Task: estimate the HSEsol result for YPt₂Al(112̄0) surface in R3̄m (6.5 Å slab) (remark: doubtful: it includes the strain energy of another functional's geometry).
Answer: surface energy σ 1.62 J m⁻²

Q: What does GGA-PBEsol give for Pb₂CdSeTe₂(010) surface in Imm2 (9.3 Å slab)?
A: The surface energy σ is 0.25 J m⁻².

Task: estimate the HISS result for CuBiO₃(100) surface in Pnma (9.9 Å slab) (remark: doubtful: it includes the strain energy of another functional's geometry).
Answer: surface energy σ 0.49 J m⁻²

Q: What does MACE-MPA-0 (machine-learned potential) give for Pt₂Au₂Cu₃(010) surface in P1̄ (10.7 Å slab)?
A: The surface energy σ is 1.14 J m⁻².

Task: estimate the r²SCAN result for Sr₂ScZrO₆(010) surface in P2₁/c (8.7 Å slab).
Answer: surface energy σ 1.17 J m⁻²

Q: What does GGA-PBEsol give for the (001) surface of Pt2Cu13 in P-1 (10.9 Å film)?
A: The surface energy σ is 1.90 J m⁻².

Task: estimate the PET-OMAD-S (machine-learned potential) result for Ba₅Ca(010) surface in Amm2 (8.5 Å slab) (remark: doubtful: the cells may differ in a second way, such as a distortion that only some of them made, so their differences needn't come from the stated change).
Answer: surface energy σ 0.28 J m⁻²

Task: estimate the r²SCAN result for the (11-20) surface of SrPtPoO6 in P312 (10.8 Å film) (remark: doubtful: the cell isn't fully relaxed).
Answer: surface energy σ 1.37 J m⁻²

Task: estimate the HSE result for Mg₃Sc₃Pd₂Au(101̄0) surface in P6̄2m (18.7 Å slab) (remark: doubtful: it includes the strain energy of another functional's geometry).
Answer: surface energy σ 1.21 J m⁻²

Q: What does DFT-LDA give for NbRhNi₂(001) surface in Pmmn (13.8 Å slab) (remark: doubtful: it includes the strain energy of another functional's geometry)?
A: The surface energy σ is 2.95 J m⁻².

Task: estimate the vdW-DF2 result for ZrRu₂Si₂(100) surface in I4/mmm (8.1 Å slab) (remark: doubtful: it includes the strain energy of another functional's geometry).
Answer: surface energy σ 1.83 J m⁻²

Task: estimate the MS-B86bl result for LaAgInGa(110) surface in F4̄3m (5.0 Å slab) (remark: doubtful: it includes the strain energy of another functional's geometry).
Answer: surface energy σ 0.73 J m⁻²

Q: What does r²SCAN give for Ti₂TaRu₆Al₃(101̄0) surface in P3̄m1 (7.4 Å slab)?
A: The surface energy σ is 2.92 J m⁻².

Task: estimate the optB86b-vdW result for the (101) surface of La2Cu2Ga in P4/mbm (5.2 Å film) (remark: doubtful: it includes the strain energy of another functional's geometry).
Answer: surface energy σ 1.14 J m⁻²

Q: What does TM give for SnSi₆C(010) surface in Cm (5.5 Å slab) (remark: doubtful: it includes the strain energy of another functional's geometry)?
A: The surface energy σ is 1.11 J m⁻².

Q: What does HSE give for Pt₃Sb₂(110) surface in Ibam (16.7 Å slab) (remark: doubtful: it includes the strain energy of another functional's geometry)?
A: The surface energy σ is 1.44 J m⁻².

Task: estimate the GGA-PBEsol result for TaOsSb(110) surface in F4̄3m (13.1 Å slab).
Answer: surface energy σ 2.19 J m⁻²

Task: estimate the r2SCAN+D3(BJ)-ATM+SOC result for MgTaRuIr(110) surface in F4̄3m (6.6 Å slab) (remark: doubtful: it includes the strain energy of another functional's geometry).
Answer: surface energy σ 2.80 J m⁻²

Task: estimate the r²SCAN result for Ta₁₀Nb(001) surface in C2/m (21.3 Å slab).
Answer: surface energy σ 2.84 J m⁻²

Task: estimate the rigid-ion Morse (force field) result for K2NiF4-type dicalcium silicate(100) surface (3.6 Å slab).
Answer: surface energy σ 1.34 J m⁻²

Q: What does r²SCAN give for the (10-10) surface of NiAl6 in R-3 (10.5 Å film)?
A: The surface energy σ is 1.12 J m⁻².

Q: What does r²SCAN give for marcasite-type ruthenium dinitride(100) surface (6.1 Å slab) (remark: doubtful: it includes the strain energy of another functional's geometry)?
A: The surface energy σ is 2.75 J m⁻².

Q: What does BLYP give for NiSn₃(101̄0) surface in P6₃/m (12.2 Å slab) (remark: doubtful: it includes the strain energy of another functional's geometry)?
A: The surface energy σ is 0.00 J m⁻².

Task: estimate the r²SCAN result for HfZr₂TiN₄(110) surface in P4mm (9.0 Å slab).
Answer: surface energy σ 1.55 J m⁻²